First-principles data

crystal; symmetry; system; theory; lowest static optical phonon frequency at Γ (SCPH, ML potential, 300 K) [cm-1]
BeAl2SnAs4; I-4, no. 82; temperature: 300; PET-MAD, anharmonic (SCPH), static frequency at 300 K, on a structure that the potential relaxed and DFT didn't; 97
NaAgBr2; R-3m, no. 166; temperature: 300; PET-OMAD, anharmonic (SCPH), static frequency at 300 K (on a structure that the potential relaxed and DFT didn't); 55
ZnSnSb2; I-42d; temperature: 300; PET-MAD, anharmonic (SCPH), static frequency at 300 K, on a structure that the potential relaxed and DFT didn't; 54
ThRh3B; Pm-3m, no. 221; temperature: 300; PET-OMat, anharmonic (SCPH), static frequency at 300 K, on a structure that the potential relaxed and DFT didn't; 95
LiLaPo2; R-3m, no. 166; temperature: 300; PET-MAD, anharmonic (SCPH), static frequency at 300 K, on a structure that the potential relaxed and DFT didn't; 63
HfOSe; P4/nmm; temperature: 300; PET-OMat, anharmonic (SCPH), static frequency at 300 K, on a structure that the potential relaxed and DFT didn't; 104
cubic NaTaO3; Pm-3m; temperature: 300; PET-OMAD, anharmonic (SCPH), static frequency at 300 K, on a structure that the potential relaxed and DFT didn't; 116
BaPdS2; Cmcm; temperature: 300; PET-OMAD, anharmonic (SCPH), static frequency at 300 K, on a structure that the potential relaxed and DFT didn't; 52